First-principles data

| Formula | Symmetry | Method | DOS near E<sub>F</sub> (about ±0.2 eV) [states/eV per atom] | Mean carrier speed at the Fermi energy [10⁵ m/s] |
|---|---|---|---|---|
| CuAl3 | I4/mmm | PBE+SOC | 0.339 | 12.73 |